At the AM05 level, Ag<sub>6</sub>Au<sub>3</sub>NiRh<sub>2</sub> (Cmmm, No. 65) (remark: doubtful: it includes the strain energy of another functional's geometry) shows a formation energy referenced to the P4/mmm phases of Ag<sub>2</sub>NiAu and Ag<sub>2</sub>RhAu of 7.366 meV atom⁻¹.